Simulation summary

gaseous Cu(MeCp)2, name: bis(methylcyclopentadienyl)copper by ωB97X-D3(BJ) => shortest central atom–ligand distance d(Cu–C) 2.053 angstrom, maximum centre-to-ligand Cu–C distance 2.918 angstrom, MeCp-Cu-MeCp angle 147 degrees
vanadium-doped 2H-WSe2 (P63/mmc) at a doping concentration of 2.0×10²¹ cm⁻³ (12.5% of W sites), bulk layered structure, periodically repeated neutral impurities, r2SCAN+rVV10 lattice of the pure host, spin-orbit coupling not included by r2SCAN on r2SCAN+rVV10 geometries (remark: the same calculation in HSE06 missed its lab check) => plasma effective mass of holes (undoped host, rigid bands, same carrier density) 0.904 mₑ, bare plasma frequency ωp of the pristine host under rigid-band p-type doping to the same carrier density 1.75 eV
sublimation 1/3 Cu3(C4H2F3N2)3(s) → CuC4F3H2N2(g) (C4H2F3N2 has SMILES FC(F)(F)c1cc[n-]n1), molecular crystal, SG P21/c, 8 f.u./primitive cell by r2SCAN-D4//rev-vdW-DF2 (remark: the same calculation in rev-vdW-DF2 missed its lab check on differences between like compounds) => energy of sublimation in the static-lattice approximation 342.4 kJ/mol, molar enthalpy of sublimation at T = 298 K, taken as the electronic sublimation energy minus 2RT 337.4 kJ/mol
reaction MoO2(acac)2* → MoO(acac)2* + O* on Mo(321), acac: acetylacetonate by r2SCAN+rVV10//rev-vdW-DF2 (remark: this method puts whole depositions too far uphill) => ΔE_rxn (species adsorbed separately) -1.65 eV
C [Fd-3m], interstitial Li, neutral, 1 unpaired electron by PBEsol (remark: from a small supercell, whose images affect the defect strongly) => on-site force constant of Li along the softest direction 22.6 eV/Å², on-site force constant of Li along the intermediate principal axis 23.4 eV/Å², largest eigenvalue of the on-site force-constant matrix of Li 33.3 eV/Å²
alpha-quartz SiO2 [P3221], Al on Si's site next to S on O's site, charge 0, spin 1/2, about C1 symmetry, nucleus: O with 1 Si at 1.59 Å and 1 Al at 1.69 Å, 3.01 Å from the atom with the most spin by r2SCAN on HSE06 geometries => ¹⁷O NQCC -3.59 MHz, net unpaired spin inside the atomic Voronoi polyhedron 0.022 electrons
a-InZnO (In:Zn = 2:1), Zn atom (bonded to 4 O; 3.72 Å from the defect) at interstitial H (charge -1; as H on metal; nearest metals Zn at 1.6 Å, Zn at 2.4 Å, In at 2.7 Å, In at 3.3 Å and In at 3.4 Å) by r2SCAN (remark: such values missed their lab check; a learned potential made the glass; usually not the lowest form at this charge) => ⁶⁷Zn NQCC (C_Q) -18.2 MHz, η (EFG) 0.51
single Pd atom adsorbed at an A-type, square-microfaceted step of Al(111) by r2SCAN+rVV10 (remark: this method missed its lab check on metal adatoms; one such structure, met by chance) => E_ads (free-atom reference) after it has entered or rearranged the surface -5.725 eV
hydroxylated α-Al2O3(0001) with 15.3 bridging OH/nm², reaction O-Co(C5H5)* + H2O → O-Co(OH)* + CpH (co-reactant's ligand exchange; following O-H* + CoCp2 → O-Co(C5H5)* + CpH; the grafted Co is bonded to one O and two OH of the surface), 1.37 nm² simulation cell by ωB97M-V//r2SCAN+rVV10 (remark: not checked against measurements; the reference surface isn't in its lowest form; the reference surface relaxed to a lower form; the surface rearranged as it relaxed) => adsorption energy before reaction (negative if bound) -0.64 eV, ΔE_rxn from the separated reactants to the separated products 0.90 eV, energy change from separated reactants to products still adsorbed on the surface 0.46 eV, E_des of the gaseous product 0.44 eV
α-quartz GeO2 [No. 152], N(O)–Al(Ge) center, charge +1, spin 1/2, about C1 symmetry, nucleus: Ge with 4 O at 1.71 to 1.77 Å, 4.21 Å from the atom with the most spin by HSE06 (remark: the isotropic part lacks core polarization) => isotropic component of the germanium-73 hyperfine tensor -4.23 MHz, anisotropic ⁷³Ge hyperfine coupling constant b (A∥ = a + 2b) -0.36 MHz
CuAl2 [No. 140], random substitution of aluminum by chlorine, concentration 4% on the aluminum sublattice, 2.9 per 100 sites overall by r2SCAN on PBEsol geometries (remark: many defects may have changed form on relaxing) => density of states at the Fermi level 0.30 states/(eV atom)
a-GaZnO (Ga:Zn = 1:1), Ga atom (bonded to 4 O; to 5 O without the defect; 3.20 Å from the defect) at interstitial H (charge -1; as H on metal; nearest metals Zn at 1.6 Å, Zn at 1.8 Å, Ga at 3.1 Å, Ga at 3.2 Å and Zn at 3.3 Å) by LAK on r2SCAN geometries (remark: such values missed their lab check; a learned potential made the glass; usually not the lowest form at this charge) => gallium-71 quadrupolar coupling C_Q 35.3 MHz